First-principles data

Formula	Symmetry	Theory	Result
Ta4MgSe8	P6_3/mmc, #194	r²SCAN	Vzz(Mg) -0.68 ×10²¹ V/m²; EFG asymmetry parameter η at the Mg site 0.00; Mg quadrupolar coupling magnitude 3.27 MHz; highest Mg NQR frequency 0.981 MHz
CaAgCsBr4	P2_1/m, #11	r2SCAN+rVV10 shifted to the HSE06 gap	n∞ 1.81; optical dielectric constant 3.28; refractive index at 589 nm 1.85; birefringence in the long-wavelength limit 0.044; birefringence at a wavelength of 589 nm 0.047; Abbe number (νd) 31
Sc2MnNa2S6	C2/m, #12	r²SCAN	V/N 20.8 Å³ per atom
Ga2VTi3	P-3m1, #164	r²SCAN	occupation n_4p per Ga atom 2.7; occupied Ga 4p band center relative to the Fermi level -2.54 eV
AuCoNb2	P4/mmm, #123	r²SCAN	400–700 nm absorption cross section per volume of a sphere in water in the small-particle limit 12 μm²/μm³; 700–1350 nm absorption cross section per volume of a sphere in water in the small-particle limit 4.1 μm²/μm³
AlPtZr	Pnma, #62	r²SCAN	Al quadrupolar coupling magnitude 4.33 MHz; highest Al NQR frequency 1.25 MHz
Mo2MnBa3O9	C2, #5	r2SCAN+U	average Bader volume per Ba atom 21.6 Å^3; average Bader volume per Mn atom 9.4 Å^3; average Bader volume per Mo atom 9.3 Å^3; average Bader volume per O atom 12.7 Å^3
CoLa4Sb	P2_1/m, #11	r²SCAN	V/N 31.3 Å³ per atom